(0001)-oriented beta-Si3N4 with surface concentrations of 6.0 NH2/nm2 and 6.0 NH/nm2, reaction N-H* + Zr(MeCp)2Me(OMe) → N-Zr(MeCp)2(OMe)* + CH4 (first ligand exchange), simulation cell of area 1.50 nm² / r2SCAN+rVV10 / length of the new Zr-N bond in the product 2.13 Å